- α-quartz SiO<sub>2</sub>, C<sub>O</sub> center, charge +1, spin 1/2, about C1 symmetry, nucleus: O with 2 Si at 1.61 Å, 2.84 Å from the atom with the most spin: r2SCAN on HSE06 geometries (remark: this charge is never the stable one) quadrupole coupling eQVzz/h of ¹⁷O -5.02 MHz, net spin on the atom (in its Voronoi cell) 0.024 electrons
- α-Al<sub>2</sub>O<sub>3</sub>, V<sub>Al</sub>–C<sub>Al</sub> pair, charge +2, spin 2, about C1 symmetry, nucleus: O with 4 Al at 1.87 to 1.99 Å, 6.24 Å from the atom with the most spin: r2SCAN on HSE06 geometries (remark: the ground state is unsure) quadrupole coupling eQVzz/h of ¹⁷O 3.12 MHz, net spin on the atom (in its Voronoi cell) 0.140 electrons
- monoclinic HfO<sub>2</sub> (P2<sub>1</sub>/c), C<sub>O</sub> center, charge +1, spin 1/2, on the O site with 3 Hf at a mean 2.08 Å, about C1 symmetry, nucleus: O with 3 Hf at 2.04 to 2.10 Å, 2.76 Å from the atom with the most spin: r2SCAN on HSE06 geometries (remark: the sign means little, as η is near 1) quadrupole coupling eQVzz/h of ¹⁷O -0.73 MHz